Computed values

## LaVNiP2 [I-4m2], Vac_P (q = 0) defect, 25-site supercell
DFT (PBEsol) results
mean density of states in a window of roughly ±0.4 eV centred on EF: 0.840 states/eV per atom
spin polarization P close to the Fermi level: 9.21 %
net magnetic moment of the simulation cell (spin only): 6.705 Bohr magnetons
maximum local spin moment: 1.365 Bohr magnetons